DFT results

BF3 adsorbed on Si(100)-(2×1), with one Cl on each dimer atom, coverage 0.85 per nm², intact
functional: RPBE-D3//r²SCAN+rVV10
remark: not checked against measurements
adsorption energy (negative if bound): -0.11 eV

the reaction CO2* → CO* + O* on Ru(0001)
functional: rev-vdW-DF2
remark: this method missed its lab check
intrinsic activation energy of the surface step, from the adsorbed reactant: 0.28 eV
E_TS − E(gas-phase reactant): -0.22 eV

gas-phase reaction HCOOH → H2O + CO
functional: transition-state theory on ωB97M-V//PBE0-D3(BJ) with Lindemann falloff
remark: this method missed its lab check on main-group rates
log10 k(T, p) in s⁻¹ for T = 300 °C, p = 100 Pa, bath gas N2: -13.2

Ge(100)-(2×1), with one SH and one H on each dimer, and every SH on the same side of the row, recoil ejection of SH from the surface, kick along the outward normal to the group SH as a whole, which has 1 S-Ge bond to the surface and whose S lies 0.23 Å below the highest atom, 1.28 nm² cell at 0 K
functional: r2SCAN
remark: Bader's method divides the host's own bonds unreliably
pre-recoil average Bader net charge of the germanium atoms bonded to it: 0.32 e

α-cristobalite SiO2(101) with 4.9 single silanols per nm², C atom (in C3H9HfO3; bonded to 3 H and O; one of 3 alike) of the adsorbed product of the step O-H* + Hf(OMe)4 → O-Hf(OMe)3* + MeOH, coverage 0.61 per nm²
functional: r²SCAN ΔSCF on r²SCAN+rVV10 geometries
remark: its lab check passed, but had no case like this; the product may have lower forms
C 1s BE (vs. E_vac of the adsorbate-free surface, one-point calibration to experiment): 292.01 eV

bare anatase TiO2(101), etch step *TiCl + HCl(g) → *TiCl-Cl + H (on 1 O) (HCl splitting its H-Cl bond; once the site has reacted with 1 HCl), 1.16 nm² surface cell
functional: ωB97M-V//r²SCAN+rVV10
remark: not checked against measurements; other bonds change too; the product isn't quite the equation's
reaction energy relative to the separated reactants: -1.07 eV

ZnO (space group P63mc) doped with 2.6×10²¹ cm⁻³ Sb (6.25% of the Zn sublattice), periodic array of neutral dopants, at the undoped r2SCAN lattice, site symmetry 1, no spin-orbit coupling
functional: r2SCAN
remark: not checked against measurements; another form is close in energy, and other methods may prefer it; one dopant per cell can't show mixed charge states
number of delocalised electrons contributed per dopant: 1

reduced-density amorphous InGaZnO4 (ρ = 5.53 g cm⁻³), O atom (bonded to 2 In and 2 Zn at 2.04 to 2.22 Å), no defects, quench #2
functional: r2SCAN
remark: such values missed their lab check; a learned potential made the glass; the sign means little, as η is near 1
C_Q (e²qQ/h) of ¹⁷O: 2.84 MHz
EFG tensor asymmetry: 0.98

N at the coincidence interface of Cu(111) with N-terminated WC-type TaN(0001), site of lowest segregation energy, one solute atom per 0.66 nm², near-coincidence match of 4:3 surface cells, in-plane rotation 30°, misfit accommodated by straining TaN -0.6% and -0.6%
functional: r2SCAN
remark: an idealized interface, with no sites tried inside the TaN
shortest N-Cu distance from the solute: 1.93 angstrom
q_Bader of the N solute: -1.25 e
site volume of the N solute from Voronoi tessellation: 7.2 Å^3

MoF4(a) → MoF3(a) + F(a) on the Si-terminated (112) face of the tetragonal polymorph of MoSi2
functional: r²SCAN+rVV10//rev-vdW-DF2
remark: this method puts whole depositions too far uphill
reaction energy with each species adsorbed separately: -0.86 eV

a-Si:H with 10 at.% H (H12Si108 model), one NO molecule
functional: r²SCAN on r²SCAN+rVV10 geometries
remark: not checked against measurements; a learned potential made the glass; the search can miss sites where the gas takes an electron or reacts; for the intact gas, which may also react with the glass; may be too low, as a cell with no path isn't counted; in some cells the gas reacts beyond the saddle
barrier to permeation (highest point of the easiest path through the glass, relative to the free gas, median from one cell): 1.45 eV
barrier to diffusion (highest point of the easiest path through the glass, relative to the lowest site, median from one cell): 1.34 eV

the reaction CF3C(O)CC(O)O* → CF3C(O)CCO* + O* on Cu(111)
functional: harmonic transition-state theory on optB88-vdW//rev-vdW-DF2
remark: the same calculation in rev-vdW-DF2 missed its lab check on barriers
log10(k_1/s⁻¹), forward step, T = 200 °C: 7.9
log10(k_1/s⁻¹), forward step, T = 300 °C: 8.8
log10(k_1/s⁻¹), forward step, T = 400 °C: 9.5
log10(k_rev/s⁻¹) at 300 °C, per site at unit coverages: 9.3

amorphous In-Zn oxide (In:Zn = 1:2), O atom (bonded to 2 In and 2 Zn; 3.56 Å from the defect) at an O vacancy holding one H (charge -1; as H on metal; the missing O was bonded to 2 In and 2 Zn; nearest metals Zn at 1.9 Å, Zn at 2.0 Å, In at 2.2 Å, In at 2.4 Å and Zn at 3.3 Å)
functional: r2SCAN
remark: not checked against measurements; a learned potential made the glass; it may ionize in a larger cell; metals trap two of the electrons, and in HSE06 such forms are almost never as stable as charge +1; without the cell's charged background, about 0.2 eV higher per unit of positive charge; with the core hole its sign may differ
initial-state oxygen 1s core-electron binding energy minus its mean value in the film without defects: 0.13 eV
change in the atom's initial-state O 1s binding energy on introducing the defect: -0.02 eV

a-InGaZnO (In:Ga:Zn = 1:1:4), Ga atom (bonded to 5 O; 3.71 Å from the defect) at an O vacancy (charge 0; the missing O was bonded to 1 In and 3 Zn; nearest metals Zn at 1.5 Å, Zn at 1.7 Å, Zn at 1.8 Å, In at 2.3 Å and Zn at 3.3 Å)
functional: r2SCAN
remark: not checked against measurements; a learned potential made the glass; with the core hole its sign may differ
initial-state gallium 1s core-electron binding energy minus its mean value in the film without defects: -0.23 eV
change in the atom's initial-state Ga 1s binding energy on introducing the defect: 0.10 eV

loss of one F atom from adsorbed AlF2 to the Rh(211) surface, leaving AlF* and F*
functional: optB88-vdW//rev-vdW-DF2
remark: the same calculation in rev-vdW-DF2 missed its lab check
intrinsic activation energy of the surface step, from the adsorbed reactant: 0.79 eV

V_O at the 180° (010) domain wall in orthorhombic Pca2_1 HfO2, opposite tetragonal-mode signs in the two domains, no polar-layer offset (locally Pbca), q = +2, defect at nonpolar parent coordinates (0.25, 0.25, 0.25), 4-coordinate O site, 53 Å² of DW per defect, DW motion with O crossing the cation plane
functional: HSE06 on r²SCAN+rVV10 geometries
remark: not checked against measurements; uncorrected for its images' field, which can attract the wall
E_b (wall step through the defect, easier direction): 1.421 eV
energy barrier for the domain wall to step through the defect in the harder direction: 1.465 eV
ΔE_barrier for the DW to pass the defect, overall, easier direction: 1.532 eV
overall DW propagation barrier across the defect site (harder direction): 1.532 eV

Zr (P63/mmc), Ni_i diffusion
functional: PBEsol on r²SCAN geometries
remark: not checked against measurements
dissolution energy of Ni at the rate-limiting saddle point (reference: bulk nickel): 0.93 eV

CF4/AlN(0001) with NH2 and NH3 on the top-layer Al atoms in a 3:1 ratio, molecularly adsorbed at 1.00 per nm²
functional: r²SCAN+rVV10
remark: the slab has an unscreened polarization field
deformation energy of the surface: 0.00 eV
deformation energy of the adsorbate: 0.00 eV
interaction energy between the distorted adsorbate and distorted surface: -0.22 eV
non-local van der Waals contribution to the adsorption energy: -0.14 eV
adsorption ΔZPE: 0.01 eV
highest adsorbate harmonic frequency: 1236 cm-1

hydrogenated amorphous silicon carbonitride (SiCN:H) with 21% H (modelled as Si46N32C26H28), one H2O molecule
functional: transition-state theory on r²SCAN+rVV10
remark: not checked against measurements; the glass is a bond-switching model; for the intact gas, which may also react with the glass; may be too low, as a cell with no path isn't counted; uncertain by an order of magnitude or more; a real film may be far more permeable; in some cells a lower path may be missing
lg P at 200 °C (permeability P in mol/(m·s·Pa), dilute permeant, median over 4 cells): -26.5
lg P at 400 °C (permeability P in mol/(m·s·Pa), dilute permeant, median over 4 cells): -23.2

reaction Al(N(CH3)2)2(CH3)* → Al(N(CH3)2)(CH3)* + N(CH3)2* on Al-terminated γ-TiAl(110)
functional: r²SCAN+rVV10//rev-vdW-DF2
remark: this method puts whole depositions too far uphill; the slab's lower magnetic state isn't used
reaction energy with each species adsorbed separately: 0.14 eV

Al7BN8 (Cm), zirconium substituting for aluminum, ordered compound, not a random alloy, Wyckoff site 4b, 4 × N at d_avg = 1.90 Å
functional: r²SCAN with HSE06 band edges
remark: this method missed its lab check on levels
E_ZPL (hole capture, initial charge 0): 3.75 eV
reorganization energy for hole capture by the q = 0 defect: 0.92 eV
⟨ħω⟩ (h⁺ capture, initial q = 0): 85 meV
lower-bound Huang-Rhys factor for capture of a hole by the defect with charge 0: 10.9
ΔE_b (classical, nonradiative hole capture, q = 0): 2.18 eV
luminescence band width at 300 K for capture of a hole by the defect with charge 0: 0.68 eV

clean (111) surface of iridium, C atom (in CH3; bonded to 3 H, and to Ir of the surface) of the adsorbed product of the step Pt(MeCp)Me3 → Pt(MeCp)Me2* + Me*, adsorption density 0.98 nm⁻²
functional: PBEsol ΔSCF on r²SCAN+rVV10 geometries
remark: its lab check passed, but had no case like this; the product may have lower forms
C 1s BE (vs. E_F, one-point calibration to experiment): 282.95 eV

polar dissociation of an isolated CHF2Cl molecule to CHFCl⁺ and F⁻ by electron impact
functional: CCSD(T)//ωB97X-D3(BJ)
remark: not checked against measurements
thermochemical reaction threshold ΔE(0 K): 10.11 eV

ZrO2 in the tetragonal P42/nmc structure with Be replacing 3.12% of the cations, charge-balanced by vacancies on 1.56% of the O sites, epitaxially strained to the (001) plane of the polar phase at +2% biaxial strain, in its own lowest-energy orientation, single Zr31BeO63 SQS
functional: LDA
remark: not checked against measurements; the tetragonal cell is distorted, and is tetragonal only on average
smallest of the three pseudocubic lattice parameters: 5.003 angstrom
intermediate edge length of the pseudocubic cell: 5.135 angstrom
longest pseudocubic lattice constant: 5.312 angstrom

Ni substituting for one Si atom at a depth of 4.4 Å in Si-terminated C54 TiSi2(111), lattice parameters a < b < c
functional: rev-vdW-DF2
remark: this method missed its lab check on pure metals; the clean surface is partly reconstructed
formation energy of substitutional Ni with respect to elemental solid Si and ferromagnetic bulk Ni: 0.68 eV

W(001)/orthorhombic Hf0.5Zr0.5O2/W(001) stack, mean line of the regular W atoms inside the electrode in a stack
functional: PBEsol on r²SCAN geometries
remark: one small model of the interface
σ(ΔE_B) over atoms for W 4f (initial state): 0.03 eV

LuIr3B2 (P6/mmm)
functional: RPBE
remark: not checked against measurements; the lattice has imaginary phonons at 295 K in one or more functionals
specific Sharvin conductance, (0001) plane: 0.717 ×10¹⁵ S/m²
specific Sharvin conductance, (10-10) plane: 0.317 ×10¹⁵ S/m²
specific Sharvin conductance, (11-20) plane: 0.320 ×10¹⁵ S/m²
specific Sharvin conductance, (10-11) plane: 0.642 ×10¹⁵ S/m²
mean ballistic G/A, averaged over all planes: 0.491 ×10¹⁵ S/m²

hydrolysis of the Si-Si bond in Si(SiH3)2(OH)-SiH3 (a cluster model of silicon) in aqueous solution, 2 additional explicit water molecules, pure water, associative pathway, not the lowest one found
functional: DLPNO-CCSD(T)/CBS//B3LYP-D4 plus ωB97M-V/SMD solvation
remark: this method missed its lab check
Gibbs free energy barrier at 25 °C (largest rise from the reactants or any preceding minimum): 136.3 kJ mol⁻¹

interstitial Cu in 42% H a-SiC:H, q = +1 e, averaged over the simulation cells
functional: r2SCAN
remark: not checked against measurements; the glass is a bond-switching model
E_m (10 Å, from lowest-energy site): 1.60 eV

4H-SiC, aluminum substituting for silicon, 4H polytype, -1 charge state, Si site with 4 C neighbors at 1.89–1.90 Å
functional: r2SCAN
remark: such values missed their lab check
initial-state C 1s core-level shift (CLS) in binding energy vs. pristine bulk, mean over 4 atoms 2.0 Å from the defect centre: -1.08 eV

the gas-phase ion-pair formation e⁻ + AlMe(hfac) → Al(hfac)⁻ + CH3⁺ + e⁻, hfac: hexafluoroacetylacetonato
functional: PBE0-D3(BJ)//ωB97X-D3(BJ)
remark: not checked against measurements
thermochemical reaction threshold ΔE(0 K): 10.73 eV

gas-phase ion-pair formation e⁻ + ZnH(OEt) → ZnH⁻ + OEt⁺ (rearranged) + e⁻
functional: B2GP-PLYP-D3(BJ)//ωB97X-D3(BJ)
remark: not checked against measurements
thermochemical reaction threshold ΔE(0 K): 9.31 eV